DFT results

r2SCAN run on H at the Σ13 (510) symmetric tilt boundary with a [001] tilt axis in bcc tungsten, interstitial, 1.3 solute atoms per nm² finished: minimum H–W separation = 1.94 Å, Q_Bader of solute H = -0.47 e, normal expansion relative to the clean grain boundary = 0.02 Å